Calculated properties

TlO3Cl (R3m, no. 160), neutral Cl on the Tl site, 35 atoms/cell by MN15-L → total spin magnetic moment of the cell 2 μ_B, largest local magnetic moment (spin contribution) 0.592 μ_B
willemite (Zn2SiO4), Sb on the Zn site (site 2 of 2), sublattice concentration 1/12 by TASK → total spin magnetic moment of the cell 0.996 μ_B
orthorhombic LaGaO3, Hg on the Ga site, sublattice concentration 1/8 by DFT (PBEsol) → total spin magnetic moment of the cell 1 μ_B, largest local magnetic moment (spin contribution) 0.222 μ_B
layered hexagonal MgMoN2, Sc on the Mg site, 12.5% Sc substitution by DFT (PBEsol) (remark: doubtful: the moment doesn't fit the electron count, so bands are partly filled on this k-mesh) → total spin magnetic moment of the cell 0.626 μ_B, largest local magnetic moment (spin contribution) 0.067 μ_B
antiperovskite Co4N, Cd on the Co site (12-fold site), sublattice concentration 1/32 by DFT (r2SCAN) (remark: doubtful) → total spin magnetic moment of the cell 51.73 μ_B
CaNi2RuO6 (R3), In substituting for Ru, 1 in 4 by hybrid DFT (HSE06) → total spin magnetic moment of the cell 19 μ_B, largest local magnetic moment (spin contribution) 1.834 μ_B
Y2I3 (C2/m, no. 12), Zr on the Y site (9-fold site), sublattice concentration 1/12 by TASK → total spin magnetic moment of the cell 1 μ_B, largest local magnetic moment (spin contribution) 1.016 μ_B
Ba2Sc2O5 (Cm, no. 8), F on the O site (4-fold site), sublattice concentration 1/20 by DFT (PBEsol) → total spin magnetic moment of the cell 1 μ_B, largest local magnetic moment (spin contribution) 0.069 μ_B
CrN2 (P63/mmc, no. 194), neutral Cr vacancy defect, 54 atoms/cell by DFT (r2SCAN) → total spin magnetic moment of the cell 0.000 μ_B, largest local magnetic moment (spin contribution) 0.554 μ_B
brownmillerite Ca2Al2O5, Sb on the Ca site, sublattice concentration 1/8 by r2SCAN+D3(BJ) → total spin magnetic moment of the cell 1 μ_B
Cs3ReO4 (Imm2, no. 44), As on the O site (5-fold site), 25% As substitution by rev-vdW-DF2 → total spin magnetic moment of the cell 1 μ_B, largest local magnetic moment (spin contribution) 0.569 μ_B
ilmenite-type CuVO3 (R-3, no. 148), Zr on the Cu site, sublattice concentration 1/8 by DFT (PBEsol) → total spin magnetic moment of the cell 3 μ_B, largest local magnetic moment (spin contribution) 0.800 μ_B
PbB2ZrO6 (R-3), neutral B interstitial, 30-atom cell by r2SCAN+rVV10 → total spin magnetic moment of the cell 1 μ_B, largest local magnetic moment (spin contribution) 0.111 μ_B
RbCaBrI2 (P21/m, no. 11), Te on the Br site, sublattice concentration 1/6 by r2SCAN+D3(BJ)-ATM → total spin magnetic moment of the cell 1 μ_B
hexagonal InGaO3 (P63/mmc), Pd substituting for In, 1 in 8 by TASK → total spin magnetic moment of the cell 1 μ_B, largest local magnetic moment (spin contribution) 0.632 μ_B
AgHgPS4 (Pc, no. 7), neutral P on the Hg site, 28 atoms/cell by AM05 → total spin magnetic moment of the cell 0.999 μ_B, largest local magnetic moment (spin contribution) 0.210 μ_B